- Co2PdPtNi4 (No. 10), 2/2 SL: PET-OMat-S (machine-learned potential) formation enthalpy 0.02 eV atom⁻¹
- Sc2AlGaN4 (No. 156), 1/1 SL: PBE calculated band gap 2.62 eV
- VPO3, sheet, two layers, turned 180°, O over O: r2SCAN+rVV10 (remark: doubtful: the cells may be in different spin or electronic states, so their differences needn't come from the stated change) E_vac − E_CBM 3.81 eV
- Al2GeI2, ultrathin sheet, bilayer, 180° twist, I on top of I: LDA D(E) averaged from about 0.2 eV below to about 0.2 eV above E_F 0.222 states/eV per atom, interlayer binding energy of the bilayer 0.076 J/m²
- BaSrCuO2Te (No. 99), 1/1 SL: PBE average volume per atom 21.4 Å3/atom
- BaSrO4 (No. 59), 2/2 SL: PBE (remark: doubtful) direction-averaged hole mass m_h (harmonic mean) 3.007 m₀
- PdPtCd4Zn2 (No. 25), 1/1 SL: r2SCAN calculated band gap 0.00 eV
- ZrTiBr2, ultrathin sheet, parallel bilayer, Br-on-Ti stacking: PBE+D3(BJ) D(E) averaged from about 0.2 eV below to about 0.2 eV above E_F 0.601 states/eV per atom, interlayer binding energy of the bilayer 0.369 J/m²